Calculated properties

Au3AlSn (space group C2/m) | r²SCAN | occupation n_5p per Sn atom 2.6 | DOS-weighted average of E − E_F over occupied Sn 5p states -3.70 eV
Sr3PtAu (space group #65) | r²SCAN | plasma frequency 1.76 eV | Fermi velocity v_F (rms) 3.37 ×10⁵ m/s | product of electrical resistivity ρ and carrier mean free path λ 59.4 ×10⁻¹⁶ Ω m² | plasma frequency along the direction where it is lowest 1.76 eV | largest principal plasma frequency 1.78 eV | best-axis ρλ 56.8 ×10⁻¹⁶ Ω m²
YMnCo3B (space group #191) | r²SCAN | occupation n_4d per Y atom 2.3 | DOS-weighted average of E − E_F over occupied Y 4d states -2.51 eV | occupation n_3d per Mn atom 5.7 | DOS-weighted average of E − E_F over occupied Mn 3d states -2.37 eV | occupation n_3d per Co atom 7.8 | DOS-weighted average of E − E_F over occupied Co 3d states -2.32 eV
CeY2N3 (space group #164) | r²SCAN | mean atomic volume 15.2 Å^3/atom
Zr3CoIr2ZnAl2 (space group #38), 193Ir Mössbauer spectrum | r²SCAN | δ(Ir) relative to metallic Ir 1.92 mm/s
Lu5As2O10Cl (space group #12) | r²SCAN | mean Lu Bader volume 12.2 Å^3 | mean As Bader volume 13.2 Å^3 | mean O Bader volume 13.4 Å^3 | mean Cl Bader volume 25.9 Å^3
Zr3Ag2Zn4 (space group P-3m1) | r²SCAN | modulus of rigidity 32.5 GPa | elastic modulus (E) 89.0 GPa | Poisson ratio (ν) 0.37 | theoretical density 7.91 g/cm3 | modulus of hydrostatic compression 112 GPa | A^U 6.7
Zr11Co4In9 (space group Cmmm) | r²SCAN | d_NN(Zr–Co) 2.66 Å | d_NN(Co–In) 2.88 Å | d_NN(In–In) 2.92 Å | d_NN(Zr–In) 2.99 Å | d_NN(Zr–Zr) 3.14 Å
Y4MgGa3 (space group #123) | r²SCAN | occupation n_4d per Y atom 2.2 | DOS-weighted average of E − E_F over occupied Y 4d states -1.87 eV | occupation n_4s per Ga atom 1.2 | DOS-weighted average of E − E_F over occupied Ga 4s states -6.41 eV | occupation n_4p per Ga atom 2.4 | DOS-weighted average of E − E_F over occupied Ga 4p states -2.04 eV
C14H9Cl2N3O3S (space group P-1) | r²SCAN+rVV10 | d_NN(C–S) 1.66 Å | d_NN(C–Cl) 1.72 Å
SrInAl (space group #46) | r²SCAN | small-sphere absorption in water over the 400–700 nm range 11 μm²/μm³ | small-sphere absorption in water over the 700–1350 nm range 3.9 μm²/μm³
ZrCoIn (space group Pmma) | r²SCAN | ΔE_f -0.31 eV/atom